Simulation summary

a-InGaZnO₄ with 6.9 OH/nm², reaction O-SiH3* + H2O → O-SiH2(OH)* + H2 (co-reactant's ligand exchange; following O-H* + SiH3(NiPr2) → O-SiH3* + HNiPr2; the grafted Si is bonded to one O of the surface), slab model with a 1.16 nm² lateral cell; ωB97M-V//r2SCAN+rVV10 (remark: not checked against measurements; one patch of a glass that a learned potential made); adsorption energy before reaction (negative if bound): -1.00 eV; reaction energy (from the separated reactants to the separated products): -1.21 eV; reaction energy (from the separated reactants to the separated products, at the best site found): -1.31 eV; reaction energy (from the separated reactants to the adsorbed products, before desorption): -1.28 eV; desorption energy of the gaseous product: 0.07 eV
otherwise H-covered Si(001)-2×1, with one Sb atom in the nearest like top site that isn't bonded to the site, reaction SiH2Cl2(g) → SiH2Cl* + Cl* (dissociative adsorption) at the two atoms of one dimer (bare Si and bare Si), no H on Sb, 2.36 nm² cell; RPBE//r2SCAN+rVV10 (remark: not checked against measurements); adsorption energy before reaction (negative if bound): 0.10 eV; reaction energy (from the separated reactants to the product): -1.68 eV
α-cristobalite SiO2(101) with 4.9 single silanols per nm², etch step (*NH)2(*O)SiF + HCl(g) → (*NH)2SiClF + *OH (HCl breaking the Si-O back bond; NH in place of two of the site's O neighbours), 1.63 nm² cell; RPBE//r2SCAN+rVV10 (remark: not checked against measurements); adsorption energy before reaction (negative if bound): -0.17 eV; reaction energy (from the separated reactants to the product): 0.80 eV; reaction energy (from the separated reactants to the product, at the best site found): 0.78 eV
H-covered Ge(110) surface, apart from the reacting sites, reaction Si4H10(g) → Si2H5* + Si2H5* (dissociative adsorption) at two bonded surface atoms (bare Ge and bare Ge), slab model with a 1.36 nm² lateral cell; HSE06-D3(BJ)//r2SCAN+rVV10 (remark: not checked against measurements); adsorption energy before reaction (negative if bound): -0.91 eV; reaction energy (from the separated reactants to the product): -2.42 eV
H-terminated Si₀.₇₅Ge₀.₂₅(001)-(2×1) apart from the reaction site, reaction Si2H6(g) → SiH3* + SiH3* (dissociative adsorption) at the two atoms of one dimer (bare Si and bare Si), slab model with a 2.41 nm² lateral cell; rev-vdW-DF2//r2SCAN+rVV10 (remark: not checked against measurements; one random arrangement of the alloy); adsorption energy before reaction (negative if bound): -0.41 eV; reaction energy (from the separated reactants to the product): -2.48 eV
stepped Si(001)-2x1:Cl surface, SB steps, rebonded edge structure, reaction SiH4(g) + Cl* → H* + SiH3Cl(g) (exchange with a surface group; the two bonds swap partners) at a surface Si atom that is rebonded to a step, slab model with a 4.73 nm² lateral cell; ωB97M-V//r2SCAN+rVV10 (remark: not checked against measurements); adsorption energy before reaction (negative if bound): -0.34 eV; reaction energy (from the separated reactants to the separated products): -0.04 eV; reaction energy (from the separated reactants to the adsorbed products, before desorption): -0.25 eV; desorption energy of the gaseous product: 0.21 eV
hydroxylated anatase TiO2(001), with 4.7 terminal OH per nm², reaction O-Ti(NMe2)3* + H2O → O-Ti(NMe2)2(OH)* + HNMe2 (co-reactant's ligand exchange; following O-H* + Ti(NMe2)4 → O-Ti(NMe2)3* + HNMe2; the grafted Ti is bonded to one O of the surface), 1.28 nm² cell; r2SCAN+rVV10 (remark: not checked against measurements); adsorption energy before reaction (negative if bound): -0.70 eV; reaction energy (from the separated reactants to the separated products): -0.44 eV; reaction energy (from the separated reactants to the separated products, at the best site found): -0.69 eV; reaction energy (from the separated reactants to the adsorbed products, before desorption): -0.87 eV; desorption energy of the gaseous product: 0.43 eV
hydroxylated monoclinic-phase HfO₂ (1̄11), OH site density 2.3 per nm² terminal plus 2.3 per nm² bridging, reaction O-MoO2Cl* + H2O → O-MoO2(OH)* + HCl (co-reactant's ligand exchange; following O-H* + MoO2Cl2 → O-MoO2Cl* + HCl; the grafted Mo is bonded to two O of the surface), slab model with a 1.31 nm² lateral cell; RPBE//r2SCAN+rVV10 (remark: not checked against measurements); adsorption energy before reaction (negative if bound): -0.76 eV; reaction energy (from the separated reactants to the separated products): 0.31 eV; reaction energy (from the separated reactants to the adsorbed products, before desorption): 0.31 eV; desorption energy of the gaseous product: 0.00 eV
clean InP (110), reaction Mg(C5H5)2(g) → MgC5H5* + C5H5* (dissociative adsorption; MgC5H5 goes to the P atom and C5H5 to the In atom) at two bonded surface atoms (bare In and bare P), slab model with a 1.47 nm² lateral cell; RPBE//r2SCAN+rVV10 (remark: not checked against measurements); adsorption energy before reaction (negative if bound): 0.19 eV; reaction energy (from the separated reactants to the product): 0.48 eV
pristine monoclinic WO₃(001), etch step HCl(g) → Cl (on 1 W) + H (on 1 O) (HCl splitting its H-Cl bond, starting over W and O), periodic surface cell, 1.08 nm² in area; rev-vdW-DF2//r2SCAN+rVV10 (remark: not checked against measurements); adsorption energy before reaction (negative if bound): -0.53 eV; reaction energy (from the separated reactants to the product): -0.53 eV
4H-SiC(0001) with bilayer-height steps and H termination away from the reaction site, reaction SiF4(g) → SiF3* + F* (dissociative adsorption; SiF3 goes to the C atom and F to the Si atom) at an atom of a step's edge and a top atom bonded to it (bare C and bare Si), slab model with a 2.62 nm² lateral cell; RPBE//r2SCAN+rVV10 (remark: not checked against measurements); adsorption energy before reaction (negative if bound): 0.16 eV; reaction energy (from the separated reactants to the product): -1.53 eV
Cl-covered Si(001)-2×1, reaction PH3(g) + Cl* → PH2* + HCl(g) (exchange with a surface group; the two bonds swap partners) at a surface Ge atom next to Ge, 2.36 nm² cell; ωB97M-V//r2SCAN+rVV10 (remark: not checked against measurements); adsorption energy before reaction (negative if bound): -0.15 eV; reaction energy (from the separated reactants to the separated products): 0.14 eV; reaction energy (from the separated reactants to the adsorbed products, before desorption): 0.39 eV
TiN(111), with a full layer of NH in the places of the next N, reaction N-H* + Hf(NMe2)4 → N-Hf(NMe2)3* + HNMe2 (first ligand exchange), slab model with a 0.93 nm² lateral cell; rev-vdW-DF2//r2SCAN+rVV10 (remark: not checked against measurements); adsorption energy before reaction (negative if bound): -0.77 eV; reaction energy (from the separated reactants to the separated products): -0.67 eV; reaction energy (from the separated reactants to the separated products, at the best site found): -1.24 eV; reaction energy (from the separated reactants to the adsorbed products, before desorption): -0.02 eV
β-Si3N4(0001) with 6.0 NH2 and 6.0 NH per nm², etch step (*N)2(*NH)Si(OCH3) + H2O(g) → (*N)2Si(OCH3)(OH)···*NH2 (H2O adding across the Si-N back bond (to *NH)), 1.50 nm² cell; HSE06-D3(BJ)//r2SCAN+rVV10 with a ωB97M-V cluster correction (remark: not checked against measurements); adsorption energy before reaction (negative if bound): -0.47 eV; reaction energy (from the separated reactants to the product): 0.89 eV
a-Ta₂O₅ with 4.7 OH/nm², reaction O-HfCl3* + H2O → O-HfCl2(OH)* + HCl (co-reactant's ligand exchange; following O-H* + HfCl4 → O-HfCl3* + HCl; the grafted Hf is bonded to two O and one OH of the surface), slab model with a 1.27 nm² lateral cell; ωB97M-V//r2SCAN+rVV10 (remark: not checked against measurements; one patch of a glass that a learned potential made); adsorption energy before reaction (negative if bound): -0.96 eV; reaction energy (from the separated reactants to the separated products, at the best site found): 0.13 eV
fluorinated β-Ga₂O₃(010), θ(F) = 11.6 nm⁻², ligand transfer F* + GeCl4 → Cl* + GeFCl3, which hands Cl to a top Ga atom (originally bonded to 3 F and 2 O), periodic surface cell, 1.37 nm² in area; HSE06-D3(BJ)//r2SCAN+rVV10 (remark: not checked against measurements; the surface is metastable, as it has a lower form); adsorption energy before reaction (negative if bound): -0.79 eV; reaction energy (from the separated reactants to the adsorbed products, before desorption): -0.58 eV